Calculated properties

ordered Sc0.4In0.6N in R3m, No. 160, (11-20)-oriented surface, 3.5 Å slab by r2SCAN → ionization potential 4.52 eV
chromium(III) iodide, atomically thin sheet by mBEEF → ionization potential 6.39 eV
BiNbO4 in C2/c, (010) surface, 16.8 Å film by HISS+SOC → ionization potential 8.73 eV
MgZn2S2Te in Imm2, (010) surface, 10.2 Å film by HSE12 → ionization potential 5.74 eV
scandium oxyiodide, atomically thin sheet by HSE06 → ionization potential 6.35 eV
LiSrBi in P4/nmm, (100) surface, 9.6 Å film by r2SCAN → ionization potential 3.38 eV
Li4SrBi2 in R-3m, (10-10) surface, 6.9 Å film by LDA → ionization potential 3.32 eV
ZrSnS4 in P21, No. 4, (100)-oriented surface, 6.2 Å slab by PBEsol → ionization potential 6.61 eV
RhNbO4 in P2/c, No. 13, (010)-oriented surface, 11.4 Å slab by HISS → ionization potential 8.50 eV
K2Na2ThO4 in C2/m, No. 12, (001)-oriented surface, 14.2 Å slab by rMS-RPBEl → ionization potential 2.40 eV
Ba3CrN3 in P63/m, No. 176, (0001)-oriented surface, 5.4 Å slab by r2SCAN → ionization potential 1.92 eV
TlHgCl3 in Pnma, No. 62, (001)-oriented surface, 13.9 Å slab by MS1 → ionization potential 6.47 eV
Na3Tl2Br5 in C2/m, (100) surface, 12.6 Å film by PBEsol → ionization potential 6.08 eV
CaLaCuTe3 in P21/m, No. 11, (010)-oriented surface, 8.6 Å slab by TM → ionization potential 4.64 eV
Ba2ThS6 in P42/nmc, No. 137, (100)-oriented surface, 10.9 Å slab by HSE06 → ionization potential 4.92 eV
Mg2RuH6 in Fm-3m, No. 225, (111)-oriented surface, 3.8 Å slab by r2SCAN → ionization potential 5.46 eV